Computed values

Formula & System & Theory & Remark & Core-level Hf 4f7/2 binding energy (from the vacuum level of the adsorbate-free surface, calibrated to one measured line) [eV] \\
\hline
pristine (-111) facet of m-HfO₂ & surface Hf atom (bonded to 6 O, and to Cl of the adsorbate; 1.3 Å below the adsorbate-free surface's top heavy atom; one of 2 alike) beside intact adsorbed BCl3, coverage 0.76 × 10¹⁴ cm⁻² & HSE06 ΔSCF on r²SCAN+rVV10 geometries & its lab check passed, but had no case like this; its calibration, in a metal, may not carry over; less sure for a transition metal in a compound & 21.68 \\